DFT results

[r²SCAN] rhombohedral barium bismuthate(11-20) surface, 12.4 Å film: valence band maximum below the vacuum level = 5.02 eV
[GGA-PBEsol] β-Co2As2O7 (C2/m), (110) surface, 9.9 Å film (remark: doubtful: the cells may differ in a second way, such as a distortion that only some of them made, so their differences needn't come from the stated change): valence band maximum below the vacuum level = 5.64 eV
[PBEsol+D3] tetragonal Hg2ZnTe3(1 0 0) surface (I-4m2), 11.2 Å film: valence band maximum below the vacuum level = 4.94 eV
[r²SCAN] BaSiF6 (Fm-3m), (110) surface, 15.1 Å film: valence band maximum below the vacuum level = 7.70 eV
[TM] orthorhombic FrLi2As(0 1 0) surface (Pmmn), 14.1 Å film: valence band maximum below the vacuum level = 2.70 eV
[TM] CaZnSbH (R-3m), (11-20) surface, 10.8 Å film: valence band maximum below the vacuum level = 4.25 eV
[r²SCAN] tetragonal Tl2SeI4(1 0 1) surface (I4/mmm), 5.9 Å film: valence band maximum below the vacuum level = 5.56 eV
[r²SCAN] rhombohedral MgHg3S3Se(11-20) surface (R3m), 8.3 Å film: valence band maximum below the vacuum level = 5.91 eV